Simulation summary

HfNb3Co8Cu4 (Pm-3m, cubic) | SevenNet-l3i5 (machine-learned potential) | softest optical mode frequency at q = 0 (negative if unstable) 56.77 cm^-1
NbTi2SSe5 (P3m1, trigonal), +3% isotropic strain within the (0001) plane | r²SCAN | density of states N(E) averaged over approximately EF ± 0.2 eV 0.466 states/eV per atom
CaRh3Sn2 (P6/mmm, hexagonal) | r²SCAN | formation energy per atom -0.58 eV per atom
NbVMo4 (P21/m), +1.2% biaxial strain in the (001) plane | PET-OMAD-S (machine-learned potential) | strain energy 4.046 meV per atom | ⟨σ∥⟩ (tension positive) 3.563 GPa